Crystal, Symmetry, Theory, Result
rutile-type SiO2, -, r²SCAN, hole mass (in the ab plane) 1.1 m_e; hole mass (along c) 1.8 m_e
Br4 Ga1 In2 K1, "P2/m, monoclinic", r2SCAN+rVV10, hole mass (at 7° from c) 0.32 m_e; hole mass (across that direction) 0.34 m_e
O5 S1 Ti1, "C2/c, monoclinic", r²SCAN, hole mass (along b) 4.5 m_e; hole mass (at 28° from [10−1]) 4.6 m_e; hole mass (at 5° from [101]) 22 m_e
ordered K0.5Na0.5CeS2, "Imma, orthorhombic", r2SCAN+rVV10, hole mass (along a) 31 m_e
Ag1 F2 Tl1, "Amm2, orthorhombic", r²SCAN, hole mass (along a) 0.51 m_e; hole mass (along c) 9.7 m_e; hole mass (along b) 11 m_e
Lu2Ti4O11, C2/c, r²SCAN, hole mass (at 30° from the normal to the ab plane) 3.3 m_e; hole mass (at 30° from a) 13 m_e; hole mass (along b) 13 m_e
Cu1 Na2 S3 Sb1, "P2_1/c, monoclinic", r²SCAN, hole mass (along a) 0.54 m_e; hole mass (along b) 3.8 m_e; hole mass (normal to the ab plane) 12 m_e
Cd1 F8 Ir1 Li2, "Cmmm, orthorhombic", r²SCAN, hole mass (along b) 4.2 m_e; hole mass (along a) 6.8 m_e
Cs1 Nb1 O8 P2, "C2/m, monoclinic", r²SCAN, hole mass (along b) 2.3 m_e; hole mass (at 7° from [10−1]) 14 m_e; hole mass (at 8° from [101]) 21 m_e
Cu1 Ga1 La1 O5 Sr1, "Cc, monoclinic", r²SCAN, hole mass (along b) 0.32 m_e; hole mass (along c) 0.69 m_e
RbCaAlS3, Cmcm, r2SCAN+rVV10, hole mass (along a) 0.45 m_e; hole mass (along b) 9.8 m_e; hole mass (along c) 15 m_e
Fe1 N3 Sr1, "Cmcm, orthorhombic", r²SCAN, hole mass (along c) 1.4 m_e; hole mass (along a) 1.8 m_e; hole mass (along b) 5.4 m_e
B1 Li1 O6 Si2, "Ibam, orthorhombic", r²SCAN, hole mass (along c) 1.8 m_e; hole mass (along b) 3.0 m_e; hole mass (along a) 13 m_e
ordered LiTa0.5Nb0.5S2, "P-6m2, hexagonal", r²SCAN, hole mass (in the ab plane) 0.57 m_e; hole mass (along c) 0.67 m_e
Ca1 Li2 O7 P2, "R32, rhombohedral", r²SCAN, hole mass (in the ab plane) 10 m_e; hole mass (along c) 1.4 m_e
Ta2Ru3Si2, R3m, r²SCAN, hole mass (in the ab plane) 0.41 m_e; hole mass (along c) 2.9 m_e
B2 Ba1 O6 Po1, "R-3, rhombohedral", r²SCAN, hole mass (in the ab plane) 4.3 m_e; hole mass (along c) 3.0 m_e
C1 K1 N5 O1, "P2_1/c, monoclinic", r²SCAN, hole mass (along b) 8.4 m_e; hole mass (at 22° from the normal to the bc plane) 11 m_e; hole mass (at 5° from [10−1]) 40 m_e
F2 N3 O1 P1, "P-1, triclinic", r2SCAN+rVV10, hole mass (at 5° from b) 4.3 m_e; hole mass (at 5° from a) 9.3 m_e
Cs2 Mg1 S2, "Ibam, orthorhombic", r2SCAN+rVV10, hole mass (along b) 1.3 m_e; hole mass (along c) 1.6 m_e; hole mass (along a) 2.8 m_e
Br8 Ge3 Pb1, "R-3m, rhombohedral", r2SCAN+rVV10, hole mass (in the ab plane) 2.1 m_e; hole mass (along c) 1.5 m_e
Ti7Br16, P21/c, r2SCAN+U+rVV10, hole mass (along a) 3.2 m_e; hole mass (along b) 19 m_e; hole mass (normal to the ab plane) 41 m_e
Ag1 Co1 O4 Pt1, "Imma, orthorhombic", r2SCAN+U, hole mass (along b) 3.0 m_e; hole mass (along a) 6.6 m_e
C10H16Cl2Si2, "P2_1/c, monoclinic", r2SCAN+rVV10, hole mass (along b) 4.2 m_e; hole mass (at 8° from the normal to the ab plane) 5.1 m_e; hole mass (at 8° from a) 12 m_e
C6H8O3, "P2_1/c, monoclinic", r2SCAN+rVV10, hole mass (at 4° from a) 2.4 m_e; hole mass (along b) 17 m_e; hole mass (at 4° from the normal to the ab plane) 24 m_e
S4 Sn3, "C2/m, monoclinic", r2SCAN+rVV10, hole mass (along c) 0.15 m_e; hole mass (along b) 0.72 m_e; hole mass (normal to the bc plane) 1.5 m_e
C7H11KO9S, P-1, r2SCAN+rVV10, hole mass (along b) 5.8 m_e
ordered Cs1.5Li0.5MgBr4, "P-3m1, trigonal", r2SCAN+rVV10, hole mass (in the ab plane) 3.7 m_e; hole mass (along c) 41 m_e
Ga1 O6 Te1 Y1, "P-31c, trigonal", r²SCAN, hole mass (in the ab plane) 7.6 m_e; hole mass (along c) 4.6 m_e
NaGd2CuS4, Cmcm, r²SCAN, hole mass (along a) 0.44 m_e; hole mass (along c) 1.9 m_e; hole mass (along b) 20 m_e
NaLiY2Te4, P2/m, r2SCAN+rVV10, hole mass (along a) 0.44 m_e; hole mass (along b) 0.48 m_e; hole mass (normal to the ab plane) 1.6 m_e
YBe3As3, R-3, r²SCAN, hole mass (in the ab plane) 0.24 m_e; hole mass (along c) 0.45 m_e